DFT results

CCSD(T) embedded in RPA+ predicts that diffusion of interstitial ruthenium in polar orthorhombic hafnium oxide (+2 charge state) (remark: this method missed its lab check) has a migration barrier along [0 0 1] of 3.80 eV.

r2SCAN predicts that diffusion of interstitial vanadium in zinc-blende ZnTe (neutral, unpaired electrons: 3) (remark: The search reached its limit of time before it had tried every likely hop, so a lower path is likelier than usual; In r2SCAN, at the highest saddle, a mostly filled level lies 0.31 eV above the host's conduction edge, so with that method's gap the defect may not hold this charge there; If the spin changes on the way, to 5 unpaired electrons, the barrier in r2SCAN could be as low as 0.73 eV; If the spin changes on the way, to 5 unpaired electrons, the barrier in HSE06 could be as low as 0.82 eV; this method missed its lab check) has a migration energy for three-dimensional diffusion of 0.88 eV.

RPA+ on r²SCAN's orbitals predicts that diffusion of interstitial nickel in corundum alumina (neutral) (remark: this method missed its lab check) has a migration energy for three-dimensional diffusion of 1.64 eV.

HSE06 gives diffusion of interstitial boron in zinc-blende gallium phosphide [F-43m] (+1 charge state) a migration barrier in all three dimensions of 0.91 eV.

HSE06 gives diffusion of interstitial tin in zinc-blende boron nitride [F-43m] (+2 charge state) a migration barrier in all three dimensions of 7.03 eV.

r2SCAN predicts that vacancy-mediated tin diffusion on the germanium sublattice in rutile germanium dioxide [P4_2/mnm] (-4 charge state) has a migration barrier along [0 0 1] of 2.92 eV, an energy at the top of the highest solute-atom jump of 2.92 eV and an upper limit of the migration energy for three-dimensional diffusion of 3.05 eV.

r²SCAN on a learned potential's paths gives migration of the cobalt vacancy in MgCo6Ge6 [P6/mmm] (path: the easiest) a diffusion energy barrier of 1.45 eV.

HSE06 gives diffusion of interstitial tin in hexagonal lanthanum oxide [P-3m1] (neutral) a migration energy barrier Em parallel to the (0 0 1) plane of 0.61 eV.

HSE06 gives diffusion of interstitial tantalum in β-gallium oxide (+3 charge state) (remark: In r2SCAN a form with the displaced host atom further from the guest, or the host further rearranged, lies up to 0.5 eV below the lowest compact form; this method missed its lab check) a migration barrier along [0 0 1] of 1.33 eV.

HSE06 gives diffusion of interstitial arsenic in ordered ferroelectric Hf0.5Zr0.5O2 [Pc] (+5 charge state) a migration barrier along [1 0 0] of 2.76 eV.

HSE06 predicts that diffusion of interstitial chlorine in zinc-blende indium phosphide [F-43m] (+1 charge state) has a migration barrier in all three dimensions of 1.27 eV.

r²SCAN+rVV10 on a learned potential's paths predicts that migration of the cadmium vacancy in ordered CdTe0.875Se0.125 [F-43m] (ion charge: 2, path: the easiest) has a diffusion energy barrier of 0.89 eV.

RPA+ on r²SCAN's orbitals predicts that diffusion of interstitial argon in orthorhombic disilicon dinitride oxide (neutral) (remark: this method missed its lab check) has a migration barrier along [0 0 1] of 0.80 eV.

CCSD(T) embedded in RPA+ gives diffusion of interstitial titanium in zinc-blende boron arsenide (neutral, unpaired electrons: 2) (remark: HSE06's own value at that k-point differs by 0.38 eV from that with the cell's usual sampling, so the defect's levels disperse or its state differs; The region's orbitals weren't clearly set apart from the rest in both structures, so the two regions may not be alike; The program warned of embedding_orbital_count_uncertain; this method missed its lab check) a migration energy for three-dimensional diffusion of 3.03 eV.

r2SCAN gives diffusion of interstitial chromium in ordered zinc-blende In0.5Ga0.5As (+1 charge state, unpaired electrons: 5) an energy barrier for diffusion within the (0 0 1) plane of 0.38 eV.

RPA+ on r²SCAN's orbitals gives S migration by the interstitial mechanism in In2O3 (bixbyite, charge +2) (remark: this method missed its lab check) a migration energy for three-dimensional diffusion of 1.44 eV.

r2SCAN gives Sn migration by the interstitial mechanism in Si3N4 [P63/m] (β-phase, charge 0) a migration barrier along [0 0 1] of 0.10 eV.

HSE06 gives Sb migration by the interstitial mechanism in SnO2 [P42/mnm] (rutile, charge +5) (remark: In r2SCAN a form with the displaced host atom further from the guest, or the host further rearranged, lies up to 0.4 eV below the lowest compact form) a migration barrier along [0 0 1] of 1.71 eV.

r2SCAN gives vacancy-mediated phosphorus diffusion on the arsenic sublattice in zinc-blende gallium arsenide (-1 charge state) (remark: this method missed its lab check) a migration energy for three-dimensional diffusion of 2.37 eV.

HSE06 on a learned potential's paths predicts that migration of the fluorine vacancy in strontium fluorapatite (Sr5(PO4)3F) (ion charge: -1, path: the easiest) has a diffusion energy barrier of 0.50 eV.

RPA+ on r²SCAN's orbitals gives Ni migration by the interstitial mechanism in SrTiO3 (tetragonal, charge +2) (remark: At the highest saddle the closed shell isn't the lowest electronic state; If the spin changes on the way, to 2 unpaired electrons, the barrier in r2SCAN could be as low as 1.77 eV; If the spin changes on the way, to 2 unpaired electrons, the barrier in HSE06 could be as low as 1.78 eV; r2SCAN's gap at that k-point is only 0.37 eV in one structure, and the RPA is unsure at small gaps; this method missed its lab check) a migration energy for three-dimensional diffusion of 2.64 eV.

r²SCAN on a learned potential's paths gives migration of the magnesium vacancy in magnesium selenite (MgSeO3) [Pnma] (ion charge: 2, path: the easiest) a diffusion energy barrier of 1.97 eV.

r2SCAN gives Co migration by the interstitial mechanism in GaN [P63mc] (wurtzite, charge +2, unpaired electrons: 3) a migration energy barrier Em parallel to the (0 0 1) plane of 1.19 eV and an upper limit of the migration energy for three-dimensional diffusion of 1.39 eV.

r2SCAN gives B migration by the interstitial mechanism in SiGe (ordered zinc-blende, charge -1) a migration energy for three-dimensional diffusion of 0.59 eV.

r2SCAN predicts that vacancy-mediated zinc diffusion on the titanium sublattice in rock-salt titanium carbide [Fm-3m] (remark: The search reached its limit of time before it had tried every likely hop, so a lower path is likelier than usual; The C atoms round a vacancy of Ti can bond to each other in many ways, of which a search meets only some) has a migration barrier in all three dimensions of 5.67 eV and an energy at the top of the highest solute-atom jump of 3.91 eV.

HSE06 predicts that diffusion of interstitial fluorine in tetragonal zirconia (-1 charge state) (remark: With this defect the whole of the smaller supercell can distort from the tetragonal structure, and fall in r2SCAN by 0.4 eV; this method missed its lab check) has a migration energy for three-dimensional diffusion of 1.19 eV.

r2SCAN predicts that diffusion of interstitial lanthanum in wurtzite aluminum nitride (+3 charge state) (remark: In r2SCAN a form with the displaced host atom further from the guest, or the host further rearranged, lies up to 1.0 eV below the lowest compact form; this method missed its lab check) has an energy barrier for diffusion within the (0 0 1) plane of 1.63 eV.

HSE06 predicts that diffusion of interstitial phosphorus in zircon-type hafnium silicate [I4_1/amd] (-1 charge state) has a migration barrier along [0 0 1] of 1.01 eV.

HSE06 predicts that diffusion of interstitial cobalt in diamond-cubic germanium (+1 charge state, unpaired electrons: 2) (remark: The search reached its limit of time before it had tried every likely hop, so a lower path is likelier than usual) has a migration energy for three-dimensional diffusion of 0.45 eV.

CCSD(T) embedded in RPA+ predicts that diffusion of interstitial zinc in bixbyite yttrium oxide (+2 charge state) (remark: this method missed its lab check) has a migration energy for three-dimensional diffusion of 0.78 eV.

CCSD(T) embedded in RPA+ predicts that diffusion of interstitial boron in fluorite-type calcium fluoride (-1 charge state, unpaired electrons: 2) (remark: this method missed its lab check) has a migration energy for three-dimensional diffusion of 0.97 eV.

HSE06 gives Au migration by the interstitial mechanism in AlAs [F-43m] (zinc-blende, charge +1) a migration barrier in all three dimensions of 0.18 eV.